Relaxed structures from a DFT study of S at the coincidence interface of Mo(110) with Ta-terminated WC-type TaN(0001)

They can include metastable forms and reference structures, such as a clean host or a free molecule. Learned potentials proposed many of the starting structures, and made any amorphous part.

A periodic cell (Mo89N42STa56), relaxed in r2SCAN with the first 43 atoms held:
188
Lattice="0 7.7175 0 -13.6428 0 0 -0.8689 -1.413 24.5561" pbc="T T T"
Mo -1.758 2.197 0.004
N -2.921 0.584 20.647
N -0.978 2.755 20.648
N -3.889 3.339 20.65
N -1.952 5.534 20.647
N -7.773 -1.166 20.66
N -10.701 -0.664 20.681
N -13.643 -0.034 20.654
N -5.828 1.098 20.654
N -8.746 1.564 20.668
N -11.68 2.104 20.679
N -6.8 3.826 20.656
N -9.723 4.302 20.677
N -12.662 4.89 20.669
N -4.857 6.083 20.653
Ta -3.247 -0.994 22.13
Ta -6.16 -0.54 22.134
Ta -9.056 -0.163 22.14
Ta -11.999 0.39 22.127
Ta -1.297 1.133 22.113
Ta -4.219 1.757 22.135
Ta -7.124 2.152 22.134
Ta -10.029 2.562 22.143
Ta -12.984 3.204 22.12
Ta -2.275 3.939 22.121
Ta -5.192 4.478 22.135
Ta -8.088 4.849 22.136
Ta -11.01 5.319 22.138
Ta -13.963 6.031 22.116
Mo -5.319 0.777 24.472
Mo -13.533 0.854 24.507
Mo -8.064 0.914 24.455
Mo -10.793 0.975 24.521
Mo -3.522 3.332 24.538
Mo -14.448 3.413 24.513
Mo -6.231 3.389 24.458
Mo -11.696 3.512 24.545
Mo -8.98 3.528 24.464
Mo -4.416 5.9 24.501
Mo -12.614 6.034 24.532
Mo -7.147 6.01 24.453
Mo -1.721 5.962 24.546
Mo -9.89 6.125 24.488
Mo -8.093 0.999 2.144
Mo -5.379 0.971 2.139
Mo -6.282 3.554 2.134
Mo -7.188 6.138 2.137
Mo -13.558 0.973 2.215
Mo -10.828 1.001 2.183
Mo -2.654 0.954 2.181
Mo -3.566 3.528 2.169
Mo -0.822 3.533 2.203
Mo -11.742 3.567 2.198
Mo -9.001 3.574 2.16
Mo -12.652 6.13 2.216
Mo -9.912 6.147 2.167
Mo -4.473 6.108 2.155
Mo -1.735 6.1 2.188
Mo -4.466 2.246 4.393
Mo -12.636 2.257 4.406
Mo -9.902 2.264 4.397
Mo -7.187 2.26 4.385
Mo -1.739 2.252 4.41
Mo -13.556 4.828 4.407
Mo -10.812 4.837 4.404
Mo -8.089 4.837 4.388
Mo -5.377 4.825 4.387
Mo -2.65 4.82 4.398
Mo -11.72 7.403 4.402
Mo -8.996 7.41 4.396
Mo -6.283 7.402 4.384
Mo -3.562 7.39 4.389
Mo -0.827 7.401 4.413
Mo -13.541 0.957 6.621
Mo -10.813 0.964 6.637
Mo -8.086 0.96 6.641
Mo -5.369 0.953 6.642
Mo -2.635 0.969 6.638
Mo -11.712 3.535 6.621
Mo -8.991 3.537 6.64
Mo -6.277 3.524 6.645
Mo -3.553 3.525 6.631
Mo -0.815 3.529 6.624
Mo -12.631 6.098 6.627
Mo -9.895 6.11 6.64
Mo -7.18 6.102 6.644
Mo -4.457 6.093 6.631
Mo -1.734 6.106 6.617
Mo -3.549 -0.373 8.847
Mo -11.709 -0.321 8.836
Mo -0.801 -0.346 8.807
Mo -12.626 2.276 8.81
Mo -13.539 4.816 8.814
Mo -2.608 4.783 8.826
Mo -6.274 -0.356 8.884
Mo -8.984 -0.318 8.888
Mo -9.883 2.248 8.86
Mo -7.176 2.236 8.901
Mo -4.449 2.197 8.861
Mo -1.701 2.216 8.852
Mo -10.806 4.838 8.859
Mo -8.082 4.81 8.901
Mo -5.366 4.785 8.871
Mo -13.511 0.848 11.041
Mo -2.667 0.754 11.03
Mo -3.543 3.423 11.013
Mo -11.701 3.602 10.998
Mo -1.713 6.011 11.036
Mo -5.341 0.836 11.107
Mo -10.83 1.049 11.062
Mo -8.083 0.977 11.129
Mo -6.241 3.442 11.126
Mo -9.031 3.598 11.12
Mo -4.428 5.958 11.068
Mo -12.643 6.097 11.051
Mo -7.162 6.063 11.131
Mo -9.908 6.203 11.103
S -1.169 2.828 11.568
Ta -9.073 -0.127 13.446
Ta -10.052 2.585 13.442
Ta -13.042 3.251 13.425
Ta -8.11 4.882 13.45
Ta -11.03 5.334 13.442
Ta -6.173 -0.514 13.457
Ta -12.01 0.426 13.456
Ta -1.334 1.104 13.522
Ta -4.241 1.757 13.463
Ta -7.141 2.186 13.455
Ta -2.316 3.948 13.485
Ta -5.203 4.496 13.454
Ta -13.982 6.062 13.491
Ta -3.264 6.723 13.473
N -10.719 -0.642 14.901
N -13.657 -0.016 14.944
N -5.838 1.116 14.938
N -8.762 1.589 14.922
N -11.708 2.135 14.89
N -1.001 2.758 14.941
N -3.898 3.357 14.943
N -6.813 3.844 14.933
N -9.739 4.326 14.912
N -12.67 4.9 14.909
N -1.967 5.545 14.948
N -4.872 6.094 14.942
N -7.786 6.573 14.929
N -2.939 0.586 14.959
Ta -9.096 -0.055 16.345
Ta -12.02 0.5 16.345
Ta -10.072 2.695 16.342
Ta -12.995 3.268 16.339
Ta -8.121 4.919 16.348
Ta -11.044 5.45 16.342
Ta -6.174 -0.56 16.353
Ta -1.304 1.097 16.368
Ta -4.227 1.666 16.358
Ta -7.147 2.18 16.351
Ta -2.278 3.866 16.362
Ta -5.202 4.414 16.355
Ta -13.969 6.039 16.358
Ta -3.255 6.625 16.362
N -10.716 -0.612 17.791
N -13.638 -0.029 17.796
N -2.924 0.557 17.801
N -5.843 1.09 17.796
N -8.767 1.6 17.793
N -11.691 2.152 17.79
N -0.97 2.745 17.796
N -3.897 3.313 17.798
N -6.818 3.832 17.795
N -9.742 4.349 17.792
N -12.664 4.915 17.791
N -1.947 5.511 17.799
N -4.871 6.062 17.798
N -7.792 6.573 17.794
Ta -3.246 -1.096 19.24
Ta -6.167 -0.569 19.239
Ta -9.089 -0.066 19.241
Ta -12.011 0.489 19.239
Ta -1.295 1.091 19.238
Ta -4.22 1.659 19.24
Ta -7.14 2.17 19.239
Ta -10.063 2.683 19.242
Ta -12.986 3.26 19.237
Ta -2.271 3.859 19.238
Ta -5.193 4.406 19.24
Ta -8.114 4.908 19.24
Ta -11.038 5.44 19.241
Ta -13.962 6.035 19.238

A periodic cell (Mo89N42STa56), relaxed in r2SCAN with the first 43 atoms held:
188
Lattice="0 7.7175 0 -13.6428 0 0 -0.8689 -1.413 24.5561" pbc="T T T"
Mo -1.758 2.197 0.004
N -2.921 0.584 20.647
N -0.978 2.755 20.648
N -3.889 3.339 20.65
N -1.952 5.534 20.647
N -7.773 -1.166 20.66
N -10.701 -0.664 20.681
N -13.643 -0.034 20.654
N -5.828 1.098 20.654
N -8.746 1.564 20.668
N -11.68 2.104 20.679
N -6.8 3.826 20.656
N -9.723 4.302 20.677
N -12.662 4.89 20.669
N -4.857 6.083 20.653
Ta -3.247 -0.994 22.13
Ta -6.16 -0.54 22.134
Ta -9.056 -0.163 22.14
Ta -11.999 0.39 22.127
Ta -1.297 1.133 22.113
Ta -4.219 1.757 22.135
Ta -7.124 2.152 22.134
Ta -10.029 2.562 22.143
Ta -12.984 3.204 22.12
Ta -2.275 3.939 22.121
Ta -5.192 4.478 22.135
Ta -8.088 4.849 22.136
Ta -11.01 5.319 22.138
Ta -13.963 6.031 22.116
Mo -5.319 0.777 24.472
Mo -13.533 0.854 24.507
Mo -8.064 0.914 24.455
Mo -10.793 0.975 24.521
Mo -3.522 3.332 24.538
Mo -14.448 3.413 24.513
Mo -6.231 3.389 24.458
Mo -11.696 3.512 24.545
Mo -8.98 3.528 24.464
Mo -4.416 5.9 24.501
Mo -12.614 6.034 24.532
Mo -7.147 6.01 24.453
Mo -1.721 5.962 24.546
Mo -9.89 6.125 24.488
Mo -8.094 0.996 2.147
Mo -5.377 0.968 2.139
Mo -6.282 3.552 2.133
Mo -7.188 6.134 2.134
Mo -13.557 0.969 2.216
Mo -10.829 0.999 2.18
Mo -2.652 0.95 2.18
Mo -3.565 3.527 2.17
Mo -0.821 3.531 2.201
Mo -11.742 3.565 2.2
Mo -9.001 3.57 2.155
Mo -12.653 6.127 2.214
Mo -9.913 6.145 2.17
Mo -4.474 6.106 2.152
Mo -1.736 6.097 2.19
Mo -12.639 2.25 4.406
Mo -4.468 2.243 4.389
Mo -1.739 2.246 4.404
Mo -9.904 2.261 4.399
Mo -7.185 2.256 4.383
Mo -13.553 4.824 4.412
Mo -10.809 4.828 4.399
Mo -8.09 4.831 4.388
Mo -5.377 4.821 4.383
Mo -2.652 4.813 4.396
Mo -11.72 7.398 4.403
Mo -8.994 7.405 4.391
Mo -6.282 7.396 4.382
Mo -3.556 7.383 4.396
Mo -0.826 7.395 4.414
Mo -13.54 0.949 6.623
Mo -5.371 0.94 6.64
Mo -2.644 0.946 6.629
Mo -10.801 0.958 6.626
Mo -8.083 0.953 6.639
Mo -11.718 3.519 6.631
Mo -8.986 3.527 6.639
Mo -6.273 3.517 6.641
Mo -3.549 3.511 6.624
Mo -0.82 3.527 6.617
Mo -12.625 6.093 6.622
Mo -9.903 6.101 6.64
Mo -7.179 6.093 6.639
Mo -4.462 6.089 6.635
Mo -1.724 6.107 6.635
Mo -0.792 -0.355 8.836
Mo -11.71 -0.298 8.821
Mo -12.63 2.245 8.828
Mo -1.694 2.206 8.82
Mo -13.538 4.797 8.803
Mo -10.787 4.808 8.845
Mo -2.637 4.765 8.832
Mo -6.269 -0.357 8.894
Mo -3.537 -0.385 8.854
Mo -8.975 -0.34 8.87
Mo -7.176 2.216 8.899
Mo -4.455 2.194 8.86
Mo -9.893 2.25 8.87
Mo -8.076 4.808 8.892
Mo -5.37 4.771 8.869
Mo -2.629 0.857 11.015
Mo -10.806 1.041 11.025
Mo -3.534 3.379 11.035
Mo -11.723 3.555 11.043
Mo -1.777 5.9 11.023
Mo -12.578 6.021 10.985
Mo -5.324 0.825 11.11
Mo -8.113 0.972 11.127
Mo -6.248 3.434 11.125
Mo -0.792 3.481 11.072
Mo -8.995 3.589 11.122
Mo -4.443 5.95 11.079
Mo -7.165 6.065 11.129
Mo -9.916 6.181 11.087
S -13.898 0.194 11.573
Ta -9.082 -0.136 13.445
Ta -12.057 0.434 13.434
Ta -10.056 2.588 13.439
Ta -8.109 4.884 13.45
Ta -11.03 5.367 13.444
Ta -6.177 -0.509 13.454
Ta -1.346 1.164 13.515
Ta -4.233 1.777 13.454
Ta -7.148 2.184 13.452
Ta -12.995 3.237 13.494
Ta -2.285 3.94 13.475
Ta -5.207 4.501 13.456
Ta -14.002 6.034 13.493
Ta -3.272 6.723 13.469
N -10.73 -0.628 14.893
N -13.668 -0.022 14.939
N -5.843 1.118 14.934
N -8.765 1.59 14.919
N -11.689 2.123 14.912
N -3.905 3.354 14.943
N -6.815 3.847 14.932
N -9.744 4.329 14.905
N -12.685 4.916 14.922
N -4.869 6.102 14.939
N -7.79 6.577 14.928
N -2.931 0.606 14.951
N -0.992 2.776 14.957
N -1.968 5.544 14.951
Ta -9.098 -0.052 16.344
Ta -12.021 0.501 16.343
Ta -7.149 2.182 16.349
Ta -10.071 2.696 16.343
Ta -8.123 4.922 16.346
Ta -11.048 5.456 16.342
Ta -6.175 -0.557 16.351
Ta -1.304 1.101 16.369
Ta -4.229 1.669 16.356
Ta -12.995 3.271 16.358
Ta -2.282 3.868 16.362
Ta -5.202 4.417 16.353
Ta -13.973 6.045 16.36
Ta -3.253 6.632 16.359
N -10.717 -0.609 17.791
N -13.638 -0.026 17.797
N -2.925 0.559 17.8
N -5.845 1.092 17.795
N -8.767 1.602 17.793
N -11.689 2.15 17.794
N -0.972 2.747 17.802
N -3.899 3.315 17.797
N -6.819 3.834 17.794
N -9.743 4.352 17.791
N -12.665 4.921 17.796
N -1.949 5.514 17.799
N -4.871 6.065 17.796
N -7.793 6.575 17.793
Ta -3.247 -1.095 19.239
Ta -6.167 -0.568 19.238
Ta -9.089 -0.065 19.241
Ta -12.012 0.489 19.24
Ta -1.296 1.092 19.238
Ta -4.221 1.66 19.239
Ta -7.14 2.171 19.239
Ta -10.063 2.684 19.242
Ta -12.986 3.262 19.241
Ta -2.272 3.861 19.238
Ta -5.194 4.408 19.239
Ta -8.115 4.91 19.239
Ta -11.038 5.441 19.242
Ta -13.963 6.036 19.239

A periodic cell (Mo89N42STa56), relaxed in r2SCAN with the first 43 atoms held:
188
Lattice="0 7.7175 0 -13.6428 0 0 -0.8689 -1.413 24.5561" pbc="T T T"
Mo -1.758 2.197 0.004
N -2.921 0.584 20.647
N -0.978 2.755 20.648
N -3.889 3.339 20.65
N -1.952 5.534 20.647
N -7.773 -1.166 20.66
N -10.701 -0.664 20.681
N -13.643 -0.034 20.654
N -5.828 1.098 20.654
N -8.746 1.564 20.668
N -11.68 2.104 20.679
N -6.8 3.826 20.656
N -9.723 4.302 20.677
N -12.662 4.89 20.669
N -4.857 6.083 20.653
Ta -3.247 -0.994 22.13
Ta -6.16 -0.54 22.134
Ta -9.056 -0.163 22.14
Ta -11.999 0.39 22.127
Ta -1.297 1.133 22.113
Ta -4.219 1.757 22.135
Ta -7.124 2.152 22.134
Ta -10.029 2.562 22.143
Ta -12.984 3.204 22.12
Ta -2.275 3.939 22.121
Ta -5.192 4.478 22.135
Ta -8.088 4.849 22.136
Ta -11.01 5.319 22.138
Ta -13.963 6.031 22.116
Mo -5.319 0.777 24.472
Mo -13.533 0.854 24.507
Mo -8.064 0.914 24.455
Mo -10.793 0.975 24.521
Mo -3.522 3.332 24.538
Mo -14.448 3.413 24.513
Mo -6.231 3.389 24.458
Mo -11.696 3.512 24.545
Mo -8.98 3.528 24.464
Mo -4.416 5.9 24.501
Mo -12.614 6.034 24.532
Mo -7.147 6.01 24.453
Mo -1.721 5.962 24.546
Mo -9.89 6.125 24.488
Mo -8.095 1.016 2.149
Mo -5.382 0.986 2.14
Mo -6.286 3.572 2.136
Mo -7.192 6.154 2.138
Mo -13.557 0.992 2.215
Mo -10.831 1.019 2.186
Mo -2.655 0.972 2.182
Mo -3.568 3.546 2.167
Mo -11.742 3.585 2.2
Mo -9.003 3.591 2.16
Mo -0.825 3.553 2.204
Mo -12.653 6.147 2.218
Mo -4.477 6.124 2.154
Mo -1.74 6.119 2.189
Mo -9.913 6.166 2.171
Mo -12.644 2.296 4.41
Mo -9.907 2.298 4.402
Mo -7.195 2.293 4.39
Mo -4.475 2.282 4.388
Mo -1.745 2.285 4.404
Mo -13.558 4.866 4.406
Mo -10.815 4.867 4.408
Mo -8.096 4.868 4.393
Mo -5.385 4.858 4.383
Mo -2.655 4.856 4.406
Mo -11.725 7.439 4.406
Mo -9.002 7.443 4.399
Mo -6.285 7.432 4.394
Mo -3.566 7.425 4.397
Mo -0.832 7.435 4.408
Mo -13.544 1.011 6.616
Mo -10.815 1.018 6.64
Mo -5.378 1.001 6.64
Mo -2.651 1.007 6.625
Mo -11.723 3.588 6.636
Mo -9.003 3.587 6.649
Mo -3.564 3.584 6.615
Mo -0.828 3.577 6.629
Mo -12.643 6.159 6.633
Mo -9.908 6.162 6.645
Mo -4.461 6.16 6.648
Mo -1.74 6.155 6.622
Mo -8.096 1.009 6.652
Mo -6.275 3.575 6.651
Mo -7.187 6.15 6.652
Mo -11.72 -0.249 8.85
Mo -0.822 -0.243 8.802
Mo -12.645 2.334 8.839
Mo -4.44 2.274 8.837
Mo -1.72 2.298 8.805
Mo -13.551 4.892 8.813
Mo -2.629 4.85 8.837
Mo -9.002 -0.257 8.901
Mo -6.272 -0.302 8.884
Mo -3.54 -0.3 8.88
Mo -9.908 2.316 8.893
Mo -7.194 2.291 8.891
Mo -5.374 4.839 8.876
Mo -10.811 4.902 8.875
Mo -8.094 4.872 8.902
Mo -13.536 1.061 11.022
Mo -3.537 3.428 11.023
Mo -12.661 6.233 11.032
Mo -5.378 0.91 11.066
Mo -8.093 1.014 11.133
Mo -10.87 1.142 11.094
Mo -6.246 3.492 11.109
Mo -9.004 3.638 11.132
Mo -0.826 3.59 11.066
Mo -11.733 3.712 11.054
Mo -4.451 5.959 11.087
Mo -7.173 6.115 11.129
Mo -1.733 6.092 11.058
Mo -9.93 6.261 11.12
S -2.989 0.48 11.506
Ta -1.331 1.102 13.413
Ta -10.033 2.585 13.447
Ta -11.004 5.32 13.442
Ta -6.176 -0.518 13.464
Ta -9.06 -0.126 13.453
Ta -11.996 0.358 13.452
Ta -4.242 1.734 13.463
Ta -7.131 2.187 13.455
Ta -12.98 3.145 13.455
Ta -2.289 3.924 13.468
Ta -5.201 4.485 13.467
Ta -8.094 4.887 13.456
Ta -13.959 5.986 13.464
Ta -3.283 6.65 13.525
N -10.702 -0.66 14.911
N -13.654 -0.052 14.903
N -2.936 0.566 14.946
N -5.83 1.109 14.938
N -8.749 1.578 14.929
N -11.679 2.094 14.905
N -0.981 2.72 14.906
N -3.902 3.326 14.938
N -6.805 3.834 14.939
N -9.723 4.313 14.919
N -12.662 4.867 14.903
N -7.775 6.566 14.939
N -1.958 5.514 14.95
N -4.871 6.072 14.958
Ta -12.013 0.477 16.341
Ta -1.296 1.073 16.336
Ta -10.062 2.679 16.346
Ta -12.986 3.244 16.34
Ta -11.038 5.432 16.343
Ta -13.963 6.019 16.345
Ta -6.167 -0.571 16.359
Ta -9.088 -0.066 16.351
Ta -4.22 1.65 16.357
Ta -7.141 2.17 16.354
Ta -2.271 3.84 16.352
Ta -5.195 4.398 16.361
Ta -8.114 4.91 16.353
Ta -3.245 6.609 16.37
N -10.711 -0.625 17.792
N -13.637 -0.042 17.785
N -2.915 0.546 17.794
N -5.838 1.082 17.798
N -8.762 1.592 17.797
N -11.686 2.137 17.789
N -0.967 2.725 17.785
N -3.89 3.301 17.796
N -6.812 3.823 17.799
N -9.737 4.339 17.795
N -12.661 4.903 17.787
N -1.94 5.495 17.794
N -4.866 6.053 17.802
N -7.786 6.565 17.799
Ta -3.242 -1.102 19.24
Ta -6.164 -0.573 19.242
Ta -9.087 -0.071 19.243
Ta -12.01 0.482 19.237
Ta -1.292 1.083 19.23
Ta -4.216 1.653 19.239
Ta -7.137 2.165 19.241
Ta -10.061 2.677 19.243
Ta -12.985 3.253 19.235
Ta -2.267 3.852 19.234
Ta -5.19 4.401 19.241
Ta -8.112 4.904 19.242
Ta -11.036 5.434 19.242
Ta -13.96 6.028 19.234

A periodic cell (Mo89N42STa56), relaxed in r2SCAN with the first 43 atoms held:
188
Lattice="0 7.7175 0 -13.6428 0 0 -0.8689 -1.413 24.5561" pbc="T T T"
Mo -1.758 2.197 0.004
N -2.921 0.584 20.647
N -0.978 2.755 20.648
N -3.889 3.339 20.65
N -1.952 5.534 20.647
N -7.773 -1.166 20.66
N -10.701 -0.664 20.681
N -13.643 -0.034 20.654
N -5.828 1.098 20.654
N -8.746 1.564 20.668
N -11.68 2.104 20.679
N -6.8 3.826 20.656
N -9.723 4.302 20.677
N -12.662 4.89 20.669
N -4.857 6.083 20.653
Ta -3.247 -0.994 22.13
Ta -6.16 -0.54 22.134
Ta -9.056 -0.163 22.14
Ta -11.999 0.39 22.127
Ta -1.297 1.133 22.113
Ta -4.219 1.757 22.135
Ta -7.124 2.152 22.134
Ta -10.029 2.562 22.143
Ta -12.984 3.204 22.12
Ta -2.275 3.939 22.121
Ta -5.192 4.478 22.135
Ta -8.088 4.849 22.136
Ta -11.01 5.319 22.138
Ta -13.963 6.031 22.116
Mo -5.319 0.777 24.472
Mo -13.533 0.854 24.507
Mo -8.064 0.914 24.455
Mo -10.793 0.975 24.521
Mo -3.522 3.332 24.538
Mo -14.448 3.413 24.513
Mo -6.231 3.389 24.458
Mo -11.696 3.512 24.545
Mo -8.98 3.528 24.464
Mo -4.416 5.9 24.501
Mo -12.614 6.034 24.532
Mo -7.147 6.01 24.453
Mo -1.721 5.962 24.546
Mo -9.89 6.125 24.488
Mo -8.108 1.007 2.149
Mo -5.393 0.978 2.139
Mo -6.297 3.562 2.134
Mo -7.204 6.146 2.14
Mo -13.563 0.978 2.217
Mo -10.839 1.01 2.188
Mo -2.662 0.962 2.182
Mo -3.578 3.537 2.167
Mo -0.83 3.54 2.204
Mo -11.753 3.575 2.202
Mo -9.014 3.583 2.164
Mo -12.661 6.136 2.22
Mo -4.485 6.116 2.154
Mo -1.746 6.106 2.188
Mo -9.925 6.158 2.173
Mo -12.66 2.267 4.421
Mo -9.927 2.281 4.407
Mo -7.217 2.277 4.391
Mo -4.495 2.26 4.384
Mo -1.762 2.259 4.402
Mo -13.574 4.841 4.41
Mo -10.836 4.846 4.412
Mo -5.405 4.839 4.383
Mo -2.67 4.825 4.399
Mo -8.12 4.853 4.396
Mo -11.745 7.415 4.418
Mo -9.028 7.428 4.41
Mo -6.312 7.417 4.385
Mo -3.586 7.402 4.386
Mo -0.848 7.411 4.41
Mo -13.568 0.971 6.635
Mo -5.409 0.971 6.632
Mo -2.671 0.974 6.624
Mo -11.753 3.549 6.636
Mo -6.314 3.549 6.64
Mo -3.591 3.541 6.62
Mo -0.837 3.551 6.634
Mo -12.662 6.125 6.64
Mo -4.501 6.115 6.619
Mo -1.771 6.118 6.612
Mo -10.85 0.977 6.666
Mo -8.129 0.986 6.656
Mo -9.042 3.56 6.665
Mo -9.938 6.14 6.657
Mo -7.22 6.127 6.65
Mo -3.591 -0.338 8.832
Mo -0.865 -0.348 8.803
Mo -4.502 2.228 8.848
Mo -1.764 2.233 8.809
Mo -13.6 4.836 8.813
Mo -2.672 4.792 8.819
Mo -11.78 -0.296 8.928
Mo -9.04 -0.282 8.912
Mo -6.308 -0.327 8.883
Mo -12.679 2.278 8.865
Mo -9.937 2.289 8.899
Mo -7.217 2.262 8.9
Mo -8.116 4.844 8.903
Mo -5.403 4.813 8.867
Mo -10.866 4.853 8.86
Mo -2.671 0.907 11.02
Mo -3.585 3.435 11.025
Mo -11.799 3.726 11.048
Mo -1.806 6.062 11.038
Mo -5.37 0.866 11.095
Mo -13.6 0.972 11.064
Mo -8.101 0.997 11.136
Mo -10.856 1.198 11.129
Mo -6.279 3.481 11.12
Mo -0.878 3.508 11.061
Mo -9.045 3.632 11.128
Mo -4.451 6.005 11.056
Mo -7.186 6.094 11.129
Mo -9.917 6.233 11.117
S -12.322 6.584 11.388
Ta -11.006 5.313 13.446
Ta -13.919 5.998 13.395
Ta -6.161 -0.502 13.455
Ta -9.044 -0.121 13.459
Ta -11.971 0.401 13.499
Ta -1.293 1.098 13.475
Ta -4.216 1.765 13.452
Ta -7.127 2.199 13.457
Ta -10.021 2.587 13.461
Ta -12.976 3.141 13.466
Ta -2.266 3.916 13.466
Ta -5.184 4.507 13.451
Ta -8.092 4.887 13.453
Ta -3.236 6.711 13.459
N -10.684 -0.655 14.924
N -13.629 -0.049 14.922
N -2.917 0.581 14.94
N -5.824 1.115 14.936
N -8.74 1.584 14.935
N -11.668 2.096 14.923
N -0.968 2.745 14.935
N -3.884 3.345 14.935
N -6.797 3.846 14.937
N -9.729 4.326 14.914
N -12.649 4.87 14.906
N -1.918 5.533 14.912
N -4.849 6.096 14.934
N -7.766 6.572 14.936
Ta -12.979 3.253 16.349
Ta -2.259 3.855 16.348
Ta -5.181 4.411 16.35
Ta -11.029 5.437 16.347
Ta -13.951 6.025 16.333
Ta -3.231 6.619 16.347
Ta -6.154 -0.564 16.351
Ta -9.077 -0.061 16.354
Ta -12.002 0.479 16.358
Ta -1.286 1.082 16.351
Ta -4.209 1.659 16.35
Ta -7.13 2.178 16.353
Ta -10.054 2.686 16.354
Ta -8.104 4.917 16.351
N -10.703 -0.622 17.798
N -13.63 -0.042 17.789
N -2.91 0.549 17.791
N -5.83 1.087 17.795
N -8.753 1.596 17.799
N -11.678 2.142 17.797
N -0.961 2.735 17.792
N -3.884 3.309 17.792
N -6.804 3.83 17.795
N -9.73 4.344 17.797
N -12.655 4.909 17.789
N -1.931 5.504 17.787
N -4.856 6.059 17.793
N -7.778 6.569 17.797
Ta -3.238 -1.1 19.233
Ta -6.159 -0.571 19.238
Ta -9.082 -0.069 19.244
Ta -12.006 0.484 19.242
Ta -1.29 1.086 19.232
Ta -4.213 1.656 19.236
Ta -7.132 2.168 19.24
Ta -10.057 2.679 19.246
Ta -12.981 3.256 19.238
Ta -2.265 3.856 19.232
Ta -5.186 4.405 19.237
Ta -8.107 4.906 19.241
Ta -11.032 5.436 19.243
Ta -13.957 6.03 19.232
